First-principles data

1. BaPd5Ga2 intermetallic (No. 71), (100) surface, 9.9 Å film: HSE06 density of states within about 0.2 eV of the Fermi level 0.246 states/eV per atom